Calculations on rhombohedral RaIn₂Br₆ (R3) with HSE06+D3(BJ) (remark: without LO-TO splitting) yield a highest zone-center phonon of 230 cm⁻¹.

With PET-OMAD-S (machine-learned potential), we obtain for tetragonal Au₂AgIn₂Sn (P-4m2) (biaxially strained by -1.5% in the (001) plane) an energy relative to the unstrained cell of 1.433 meV/atom and a mean in-plane stress, positive in tension of -0.655 GPa.

With r2SCAN, we obtain for orthorhombic V₃B₄ (Immm) (at the lattice parameters of Mo₃B₄) (remark: without LO-TO splitting) a highest zone-center phonon of 726 cm⁻¹.

Calculations on LaYSe3 (Pnma) with PET-OMat-S+D3(BJ) (machine-learned potential) yield a bulk modulus of 57 GPa.

With HSE06, we obtain for rhombohedral CdZn₄S₂Te₃ (R3m) ((10-10) plane strained biaxially by +1.6%, remaining dimensions unchanged) (remark: without LO-TO splitting) a highest zone-center phonon of 310 cm⁻¹.

With SG4, we obtain for triclinic Mg₃Hf₄Zr₂ (P-1) (external pressure of 3 GPa) a calculated band gap of 0.00 eV.

Calculations on trigonal MgBeZn₂Se₄ (P3m1) with r²SCAN+D3(BJ)-ATM yield a volume of 21.9 Å³ per atom.

With PET-OMAD-S (machine-learned potential), we obtain for C11b Zr₂Pd a shear modulus (Hill average) of 40.01 GPa, a Young's modulus (Hill average) of 108.2 GPa, an elastic constant C11 of 176.7 GPa, an elastic constant C12 of 98.97 GPa, an elastic constant C13 of 110.9 GPa and an elastic constant C33 of 124.2 GPa.